Calculated properties

An ordered monolayer of the thiol C4H10S (R-SH → RS* + H*, R = butyl, H* on a surface anion) on bare (101) surface of anatase TiO₂ (2.58 molecules per nm², 1 per cell) was studied in optB88-vdW on rev-vdW-DF2 geometries (remark: this kind of calculation missed its lab check; such changes were mostly too negative; protons moved, so the layer isn't quite the equation's product), where its vacuum level shift ΔE_vac on coating, excluding band bending equals -1.34 eV.
Within r²SCAN-D4//ωB97X-D3(BJ), the gas-phase dissociative electron attachment e⁻ + SiH(SiH3)2 → SiH3SiH⁻ + SiH3 (remark: not checked against measurements) is found to have a 0 K thermochemical limit for the reaction of 0.86 eV.
Within LC-ωPBE-D3(BJ)/SMD//B3LYP-D4 with no outer waters, the aqueous conversion of [Ga(NH3)2(OH)(H2O)3]²⁺ (octahedral, singlet) to [Ga(NH3)2(OH)(H2O)2]²⁺ (trigonal bipyramidal, singlet) (balanced by liquid water) (remark: not checked against measurements) is found to have a standard-state Gibbs free energy change (25 °C) of -4.8 kJ mol⁻¹.
Within r²SCAN-D4//PBE0-D3(BJ), the gas-phase reaction BCl2(O2CH) → BHCl2 + CO2 (remark: not checked against measurements) is found to have an enthalpy of activation at 298 K (one step) of 148.3 kJ mol⁻¹.
A surface W atom (bonded to H and 10 W, and to C of the adsorbate; level with the adsorbate-free surface's top heavy atom; one of 3 alike) beside intact adsorbed Ru(EtCp)2 on bare W(110) (coverage 0.88 per nm²) was studied in PBEsol ΔSCF on r²SCAN+rVV10 geometries (remark: its lab check passed, but had no case like this; partly dissociated, with a bond stretched by over 18%), where its W 4f7/2 core-level binding energy (CLBE, Fermi-level reference, aligned to one measured peak) equals 31.28 eV and its EB(W 4f7/2) − EB(substrate W 4f7/2) equals -0.11 eV.
Within RPBE-D3//r²SCAN+rVV10, ZnEt2 adsorbed on hydroxylated bixbyite In2O3(111), with 3.4 bridging OH per nm² (coverage 0.56 per nm², reacted: split into ZnC2H5 (on O) and C2H5 (on O), 1 Zn-C bond opened) (remark: not checked against measurements; electrons probably enter the slab's conduction band, so it's sensitive to the cell and method; other products may be lower) is found to have an E_ads for reactive adsorption from the gas phase (negative if exothermic) of -1.59 eV.
2,2,6,6-tetramethyl-3,5-heptanedione (enol) adsorbed on amorphous Si3N4 with 4.3 NH2 and 4.3 NH per nm² (coverage 0.43 per nm², intact) was studied in ωB97M-V//r²SCAN+rVV10 (remark: not checked against measurements; one small patch, and a learned potential made the glass; the surface is metastable, as it has a lower form; at best metastable, as a reacted form is lower in r2SCAN+rVV10), where its adsorbate binding energy Eb (more negative = stronger binding) equals -0.97 eV.
the gas-phase DEA reaction FeI₃ + e⁻ → FeI₂ + I⁻ was studied in PBE0-D3(BJ)//ωB97X-D3(BJ) (remark: not checked against measurements), where its 0 K thermochemical limit for the reaction equals -1.61 eV.
Zn on B's site in h-BN [P63/mmc] was studied in r²SCAN+rVV10 with HSE06 band edges (remark: this method missed its lab check), where its highest thermodynamically stable charge state equals 1 e and its lowest stable net charge equals -1 e.
Within detailed balance with unit sticking on r²SCAN+rVV10//rev-vdW-DF2, cyclo[CH₂CH₂CH₂CH₂CHCH](ads) on Ir(211) (remark: the same calculation in rev-vdW-DF2 missed its lab check on binding energies) is found to have a log10 of the rate constant for desorption in s⁻¹ at 200 °C of -8.9, a log10 of the rate constant for desorption in s⁻¹ at 300 °C of -4.3 and a log10 of the rate constant for desorption in s⁻¹ at 400 °C of -1.2.
Within HSE06-D3(BJ) on r²SCAN+rVV10 geometries, a 3-layer MoSe₂ nanosheet with AbA–BcB–CbC interlayer registry (sites lettered from the bottom, anions in capitals) (remark: not checked against measurements) is found to have an electrostatic potential jump from the vacuum below to the vacuum above of -47.5 mV and an out-of-plane 2D polarization (positive upward) of -0.421 pC/m.
MoO(OH)Br₂* → MoOBr₂* + OH* on Si-terminated Mo₃Si(110) was studied in r²SCAN+rVV10//rev-vdW-DF2 (remark: this method puts whole depositions too far uphill), where its ΔE_rxn (species adsorbed separately) equals 0.03 eV.
Within r²SCAN+rVV10, substitutional Re at the Mo site in a freestanding 2H-MoS₂ monolayer under a tensile biaxial strain of 4% (remark: depends on the cell's size; a lower bound, as the guest's own compounds aren't counted; not checked against measurements) is found to have a neutral defect formation energy under Mo-rich conditions, with μ_Re referenced to hcp Re of 1.65 eV and a neutral defect formation energy under S-rich conditions, with μ_Re referenced to hcp Re of -0.98 eV.
Within r2SCAN, a Ga atom (with a share of the trapped electrons; neighbours O at 1.81, 1.93 and 1.95 Å; nearest metal Ga at 2.42 Å; 1.34 Å from the defect) at an O vacancy (charge 0; the missing O was bonded to 3 Ga; nearest metals Ga at 1.3 Å, Ga at 1.8 Å, Ga at 1.9 Å, Ga at 3.2 Å and Ga at 3.4 Å) in Ga₂O₃ in the amorphous phase (remark: not checked against measurements; a learned potential made the glass; includes a lasting rearrangement of the glass; with the core hole its sign may differ) is found to have an initial-state Ga 1s binding energy relative to the average for gallium in the defect-free film of -0.01 eV and a ΔEB(Ga 1s, initial state) with respect to the same site in the defect-free cell of -0.08 eV.
Within optB88-vdW//rev-vdW-DF2, Al(C₂H₅)₂Cl adspecies on the Al termination of Al₃Ti(110) (remark: the same calculation in rev-vdW-DF2 missed its lab check; some starts fell apart, so it may be short-lived) is found to have an adsorption energy ΔE_ads (exothermic negative) of -1.29 eV and an energy of formation from Al(s), CH₄(g), HCl(g) and H₂(g) of 0.21 eV.
The reaction O-HfCl3* + H2O → O-HfCl2(OH)* + HCl (co-reactant's ligand exchange; following O-H* + HfCl4 → O-HfCl3* + HCl; the grafted Hf is bonded to one O and one OH of the surface) on amorphous HfO2 with 6.7 OH per nm² (1.19 nm² cell) was studied in r²SCAN+rVV10 (remark: this method missed its lab check on barriers; one patch of a glass that a learned potential made; the barrier may be largely the molecule's release from another site), where its activation barrier relative to the adsorbed state equals 0.95 eV, its apparent activation energy (TS relative to the separated reactants) equals 0.02 eV, its reverse barrier from an intermediate equals 0.18 eV and its overall barrier height, largest energy difference between any state and a later, higher one, counting desorption equals 1.35 eV.
The reaction O-H* + AlMe3 → O-AlMe2* + CH4 (AlMe3 = trimethylaluminium) on methylated a-SiO₂ representing SiOCH, with surface densities of 2.8 nm⁻² for Si-CH₃ and 1.4 nm⁻² for OH (1.45 nm² cell) was studied in optB88-vdW//r²SCAN+rVV10 (remark: r2SCAN+rVV10 missed its lab check on barriers; one patch of a glass that a learned potential made; the slab may have a lower form), where its activation energy from the adsorbed state equals 0.37 eV and its apparent barrier (transition state vs. separated reactants) equals -0.66 eV.
Within r2SCAN, an In atom (with a share of the trapped electrons; neighbours O at 2.14, 2.16 and 2.18 Å; nearest metal Zn at 2.54 Å; 2.04 Å from the defect) at an O vacancy holding one H (charge -1; as H on metal; the missing O was bonded to 2 In, 1 Ga and 1 Zn; nearest metals Zn at 1.6 Å, In at 2.0 Å, In at 2.7 Å, Ga at 3.3 Å and Zn at 3.4 Å) in low-density amorphous InGaZnO₄ (5.53 g/cm³) (remark: a learned potential made the glass; metals trap two of the electrons, and in HSE06 such forms are almost never as stable as charge +1; includes a lasting rearrangement of the glass) is found to have an increase in s-electron count within the atomic sphere relative to the same atom without the defect of 0.29.
one Sn atom on free-standing pristine monolayer GaS was studied in RPBE on r²SCAN+rVV10 geometries (remark: not checked against measurements; assumes that the spin changes freely), where its activation energy for penetration of the sheet from the site where it lands equals 1.67 eV.
Within r²SCAN ΔSCF, a F_{C}-B_{C} pair in 4H-CSi [P6₃mc] (4H polytype, charge +2, on the C site with 4 Si at 1.89 Å and the C site with 4 Si at 1.88 to 1.90 Å, atom: F with 3 Si at 1.82 to 2.30 Å, part of the defect) (remark: such values missed their lab check, which had only other elements) is found to have a F 1s core-level binding energy shift relative to substitutional F on the C site in charge state +1 of 0.42 eV, a F 1s BE shift due to initial-state effects, relative to the F-on-C defect at q = +1 of 0.82 eV and a F 1s XPS shift due to final-state effects (referenced to fluorine substituting for carbon in the +1 charge state) of -0.40 eV.
Within optB88-vdW//rev-vdW-DF2, Al/Co-terminated CoAl(110) with adsorbed HCN (remark: the same calculation in rev-vdW-DF2 missed its lab check) is found to have an adsorption energy ΔE_ads (exothermic negative) of -2.17 eV and an energy of formation from CH₄(g), NH₃(g) and H₂(g) of 0.93 eV.
Within ωB97M-V/SMD//B3LYP-D4, Ge–H cleavage of GeH(GeH₃)₂-H by H₂F₃⁻ (germanium cluster model, aqueous) (3 further explicit waters, etchant at 1 mol/L, direct path with no adduct) (remark: this method missed its lab check) is found to have a reactant complex (RC) electronic energy relative to infinitely separated reactants of -25.4 kJ mol⁻¹, an electronic energy of the transition state relative to the separated reactants (Ge-F forms, Ge-H breaks and H transfer) of 79.1 kJ/mol and an electronic energy of the product complex relative to the isolated reactants of -13.9 kJ mol⁻¹.
The band of the Si-H stretch of SiH bonded to three Si (3 modes per cell) at the reacting site after the step Si-H* + SiCl4 → Si-SiCl3* + HCl on H-terminated Si(100)-(2×1) (one H per dimer atom) (1.2 nm² cell) was studied in PBEsol (remark: the product may have lower forms), where its intensity-weighted mean harmonic frequency equals 2115 cm^-1.
Within transition-state theory on r²SCAN+rVV10, the reaction [C5H7O2]* + Ru(EtCp)(dmpd) → dmpd* + [C5H7O2]Ru(EtCp)* (Ru(EtCp)(dmpd) = (2,4-dimethylpentadienyl)(ethylcyclopentadienyl)ruthenium) at a full inhibitor layer of acetylacetone (enol) (bound by Hacac → C5H7O2* + ½ H2; 3.4 per nm²) on clean TiN(100) (1.78 nm² cell, gas at 10 Pa) (remark: not checked against measurements; from a constrained structure, not a true saddle; its electronic state is in doubt; the final products' energy is unknown; with estimated vibrations) is found to have a log10 of the net turnover frequency in s⁻¹ at 150 °C, neglecting competing reactions of -72.7, a log10 of the net turnover frequency in s⁻¹ at 250 °C, neglecting competing reactions of -59.1 and a log10 of the net turnover frequency in s⁻¹ at 350 °C, neglecting competing reactions of -49.8.
Within r²SCAN+rVV10, a tetragonal PbZr₀.₅Ti₀.₅O₃(001) thin film (space group P4mm) with platinum (001) top and bottom electrodes shorted together (17 cation planes thick, ending in PbO, ordered alloy, fcc Pt strained to fit the film, abrupt single-domain model, at the interface that the polarization points toward) (remark: not checked against measurements) is found to have a surface density of contacts between the film's Pb and the electrode's Pt of 6.3 per nm², a minimum distance between Pb in the film and Pt in the electrode of 2.63 Å and a mean contact distance d(Pb_film–Pt_electrode) of 2.63 Å.
Hydrogen trapped by the carbon vacancy in hexagonal AlCV₂ [P6₃/mmc] (H next to 6 V, including the vacancy's formation, H taken from H2 gas, removed C referred to the pure element) was studied in r2SCAN (remark: not checked against measurements), where its E_sol (no ZPE) equals 1.76 eV and its dissolution energy including zero-point vibrational energy equals 1.80 eV.
N bound to a monovacancy in cubic Al [Fm-3m] (N next to 4 Al) was studied in r2SCAN, where its closest N-Al contact equals 1.84 Å, its distance from N to the nearest occupied ideal Al lattice site equals 1.67 Å and its N displacement from the center of the nearest Al vacancy equals 3.2 Å.
Within RPBE on rescaled r²SCAN geometries, a freestanding 0.38 nm thick membrane with (110) surface orientation, made of cubic CoSi₂ [Fm-3m] (2 atomic layers, 300 K, current along [001]) (remark: not checked against measurements) is found to have a ballistic-limit G/W of 2.97 G₀/nm, a Sharvin conductance per unit area of 0.605 ×10¹⁵ S/m², a ballistic conductance per area normalized to the bulk value of 0.768 and a ratio of electrical conductivity to that of the bulk for a common constant relaxation time of 0.381.
the reaction Al(CH3)* → Al* + CH3* on Rh(111) was studied in harmonic transition-state theory on optB88-vdW//rev-vdW-DF2 (remark: the same calculation in rev-vdW-DF2 missed its lab check on barriers), where its base-10 logarithm of the forward reaction rate constant in s⁻¹ at 200 °C equals 1.1, its base-10 logarithm of the forward reaction rate constant in s⁻¹ at 300 °C equals 3.0, its base-10 logarithm of the forward reaction rate constant in s⁻¹ at 400 °C equals 4.3 and its common logarithm of the rate constant of the back reaction in s⁻¹ per site, at 300 °C and unit coverages equals 9.9.
one extra H2O molecule (intact or dissociated into two OH groups) in amorphous In-Ga-Zn-O (In:Ga:Zn = 1:4:1) (at a site beside a void where it rests at charge 0 as a whole molecule, with O bonded to In at 2.24 Å, Fermi level at the conduction band minimum, against water vapour) was studied in HSE06 (remark: a learned potential made the glass; not checked against measurements, and a related check on crystals missed; without dispersion; one site in one model), where its formation energy in charge state 0 equals -0.25 eV.
Within HSE06 on r²SCAN geometries, an In atom (bonded to 5 O; 3.46 Å from the defect) at an O vacancy holding two H (charge 0; as two H on metals; the missing O was bonded to 3 In and 1 Zn; nearest metals In at 2.0 Å, In at 2.5 Å, Zn at 2.5 Å, In at 2.7 Å and In at 2.8 Å) in amorphous multicomponent oxide with In, Ga and Zn cations in a mole ratio of 5:1:3 (remark: such values missed their lab check, which had only other elements; a learned potential made the glass; includes a lasting rearrangement of the glass) is found to have a C_Q (e²qQ/h) of ¹¹⁵In of -188 MHz.
gaseous NbBr⁻ (sextet, anion of: niobium monobromide) was studied in ωB97M-V//ωB97X-D3(BJ) (remark: a ground state's spin is unsure), where its electronic spin-state splitting E_quartet − E_sextet equals 0.08 eV.